Simulation summary

Crystal & Case & Functional & Remark & Ionization energy averaged over both surfaces [eV] & Eea averaged over the two sides [eV] & Computed energy band gap (counting any surface states) [eV] \\
\hline
Pbcn ZrO2 (011) slab in vacuum (12 cation layers) & pristine surface, indexed using lattice parameters 5.0, 5.6 and 5.2 Å & one-shot HSE06 on r2SCAN+rVV10 orbitals and geometries & not checked against measurements; the Pbcn crystal isn't quite a minimum; the film left that phase as it relaxed, and what it became depends on the search; the k-mesh can miss a band edge & 6.83 & 1.33 & 5.5 \\